{"compound": "orthorhombic Ba2ScSr", "space_group": "#47", "method": "DFT (PBEsol)", "density [g/cm³]": 3.895, "mean distance to the nearest neighbour [Å]": 3.831, "lattice constant a [Å]": 4.518, "lattice constant b [Å]": 6.187, "lattice constant c [Å]": 6.210, "mean distance from the Sc site to its 8 nearest neighbours [Å]": 3.835}
{"compound": "rhombohedral NaSbSn", "space_group": "#160", "method": "r2SCAN meta-GGA", "density [g/cm³]": 4.558, "mean distance to the nearest neighbour [Å]": 3.034, "lattice constant a [Å]": 4.315, "lattice constant c [Å]": 17.86, "mean distance from the Na site to its 14 nearest neighbours [Å]": 3.815}
{"compound": "beta′-AlNi2Ti", "method": "DFT (PBEsol)", "density [g/cm³]": 6.450, "mean distance to the nearest neighbour [Å]": 2.524, "lattice constant a [Å]": 5.828, "mean distance from the Ni site to its 8 nearest neighbours [Å]": 2.524, "experiment": "density 6.38 g/cm³ (DO3), a = 5.87 Å (Cu2AlMn type (L21))"}
{"compound": "cubic CuInNiRh", "space_group": "#216", "method": "r2SCAN meta-GGA", "density [g/cm³]": 10.18, "mean distance to the nearest neighbour [Å]": 2.621, "lattice constant a [Å]": 6.053, "mean distance from the In site to its 8 nearest neighbours [Å]": 2.621}
{"compound": "orthorhombic O3SrTi", "space_group": "#74", "method": "r2SCAN meta-GGA", "density [g/cm³]": 5.113, "mean distance to the nearest neighbour [Å]": 2.093, "lattice constant a [Å]": 5.523, "lattice constant b [Å]": 7.805, "lattice constant c [Å]": 5.530, "mean distance from Sr to its 5 nearest neighbours [Å]": 2.688, "experiment": "O3SrTi (Pm-3m): density 5.11 g/cm³ (theoretical full density)"}
{"compound": "orthorhombic CTaTi", "space_group": "#59", "method": "r2SCAN meta-GGA", "density [g/cm³]": 9.936, "mean distance to the nearest neighbour [Å]": 2.124, "lattice constant a [Å]": 3.064, "lattice constant b [Å]": 4.271, "lattice constant c [Å]": 6.152, "mean distance from the Ta site to its 2 nearest neighbours [Å]": 2.154}
{"compound": "cubic GaO6PSr2", "space_group": "#225", "method": "r2SCAN meta-GGA", "density [g/cm³]": 5.941, "mean distance to the nearest neighbour [Å]": 1.944, "lattice constant a [Å]": 7.464, "mean distance from the P site to its 6 nearest neighbours [Å]": 1.738}
{"compound": "tetragonal Al2CuSe4", "space_group": "#121", "method": "r2SCAN meta-GGA", "density [g/cm³]": 4.404, "mean distance to the nearest neighbour [Å]": 2.400, "lattice constant a [Å]": 5.292, "lattice constant c [Å]": 11.67, "mean distance from the Cu site to its 4 nearest neighbours [Å]": 2.418}
{"compound": "ZrRhPtAu", "space_group": "Pmmm", "method": "r2SCAN meta-GGA", "density [g/cm³]": 14.86, "mean distance to the nearest neighbour [Å]": 2.794, "lattice constant a [Å]": 3.845, "lattice constant b [Å]": 4.056, "lattice constant c [Å]": 4.200, "mean distance from the Zr site to its 12 nearest neighbours [Å]": 2.854}
{"compound": "orthorhombic RuW3", "space_group": "#71", "method": "r2SCAN meta-GGA", "density [g/cm³]": 17.56, "mean distance to the nearest neighbour [Å]": 2.669, "lattice constant a [Å]": 3.125, "lattice constant b [Å]": 4.470, "lattice constant c [Å]": 8.837, "mean distance from the W site to its 8 nearest neighbours [Å]": 2.708}
{"compound": "tetragonal SnTi", "space_group": "#139", "method": "DFT (PBEsol)", "density [g/cm³]": 6.574, "mean distance to the nearest neighbour [Å]": 2.812, "lattice constant a [Å]": 3.338, "lattice constant c [Å]": 15.11, "mean distance from the Ti site to its 13 nearest neighbours [Å]": 2.992}
{"compound": "rock-salt TiC", "space_group": "Fm-3m", "method": "r2SCAN meta-GGA", "density [g/cm³]": 4.907, "mean distance to the nearest neighbour [Å]": 2.164, "mean distance from C to its 2 nearest neighbours [Å]": 2.164, "experiment": "density 4.91 g/cm³ (cubic fcc)"}
{"compound": "RhAsTe", "space_group": "Pca21", "method": "r2SCAN meta-GGA", "density [g/cm³]": 8.475, "mean distance to the nearest neighbour [Å]": 2.535, "lattice constant a [Å]": 6.204, "lattice constant b [Å]": 6.218, "lattice constant c [Å]": 6.206, "mean distance from the Te site to its 4 nearest neighbours [Å]": 2.653, "experiment": "RhAsTe (pyrite type, Pa-3): density 8.66 g/cm³ (298 K, X-ray density)"}
{"compound": "rhombohedral Ca2HgO3", "space_group": "#166", "method": "r2SCAN meta-GGA", "density [g/cm³]": 5.671, "mean distance to the nearest neighbour [Å]": 2.179, "lattice constant a [Å]": 3.501, "lattice constant c [Å]": 27.20, "mean distance from the Ca site to its 6 nearest neighbours [Å]": 2.391}
{"compound": "rhombohedral MgP2Zr", "space_group": "#166", "method": "DFT (PBEsol)", "density [g/cm³]": 3.981, "mean distance to the nearest neighbour [Å]": 2.638, "lattice constant a [Å]": 3.723, "lattice constant c [Å]": 18.50, "mean distance from the Mg site to its 6 nearest neighbours [Å]": 2.659}
{"compound": "tetragonal GeHfRu2", "space_group": "#123", "method": "r2SCAN meta-GGA", "density [g/cm³]": 12.54, "mean distance to the nearest neighbour [Å]": 2.693, "lattice constant a [Å]": 4.319, "lattice constant c [Å]": 3.217, "mean distance from the Hf site to its 8 nearest neighbours [Å]": 2.693}
{"compound": "trigonal AgCuPt", "space_group": "#156", "method": "r2SCAN meta-GGA", "density [g/cm³]": 13.81, "mean distance to the nearest neighbour [Å]": 2.647, "lattice constant a [Å]": 2.761, "lattice constant c [Å]": 6.675, "mean distance from the Pt site to its 12 nearest neighbours [Å]": 2.763}
{"compound": "B3 AlP", "method": "r2SCAN meta-GGA", "density [g/cm³]": 2.341, "mean distance to the nearest neighbour [Å]": 2.372, "lattice constant a [Å]": 5.479, "mean distance from Al to its 4 nearest neighbours [Å]": 2.372, "experiment": "density 2.4 g/cm³ (cubic, 300 K), a = 5.42 Å (zinc blende)"}
{"compound": "tetragonal Al2Pd", "space_group": "#139", "method": "r2SCAN meta-GGA", "density [g/cm³]": 5.964, "mean distance to the nearest neighbour [Å]": 2.650, "lattice constant a [Å]": 3.316, "lattice constant c [Å]": 8.120, "shortest distance from Pd to another atom [Å]": 2.689}
{"compound": "triclinic ordered WOI2.5Br1.5", "space_group": "#1", "method": "r2SCAN+rVV10", "density [g/cm³]": 5.994, "mean distance to the nearest neighbour [Å]": 2.364, "lattice constant a [Å]": 7.059, "lattice constant b [Å]": 7.109, "lattice constant c [Å]": 7.551, "mean distance from Br to its nearest neighbour [Å]": 2.476}
{"compound": "rhombohedral Ag3C6Li2Na", "space_group": "#155", "method": "HSE06 hybrid DFT", "density [g/cm³]": 3.215, "mean distance to the nearest neighbour [Å]": 1.729, "lattice constant a [Å]": 6.968, "lattice constant c [Å]": 15.94, "mean distance from Li to its 6 nearest neighbours [Å]": 2.310, "mean distance from Na to its 6 nearest neighbours [Å]": 2.606}
{"compound": "orthorhombic Fe2Li3Nb3OsSn3", "space_group": "#44", "method": "HSE06 hybrid DFT", "density [g/cm³]": 9.082, "mean distance to the nearest neighbour [Å]": 2.634, "lattice constant a [Å]": 4.354, "lattice constant b [Å]": 13.04, "lattice constant c [Å]": 6.168, "mean distance from Fe to its 8 nearest neighbours [Å]": 2.643}
{"compound": "InGa2As3", "space_group": "Imm2", "method": "DFT (PBEsol)", "density [g/cm³]": 5.430, "mean distance to the nearest neighbour [Å]": 2.478, "lattice constant a [Å]": 4.100, "lattice constant b [Å]": 12.30, "lattice constant c [Å]": 5.808, "mean distance from the As site to its 4 nearest neighbours [Å]": 2.515}
{"compound": "trigonal Hg3Mn3Se4Te2", "space_group": "#156", "method": "r2SCAN meta-GGA", "remark": "not the ground state", "density [g/cm³]": 6.249, "mean distance to the nearest neighbour [Å]": 2.610, "lattice constant a [Å]": 4.388, "lattice constant c [Å]": 21.32, "mean distance from the Hg site to its 4 nearest neighbours [Å]": 2.712}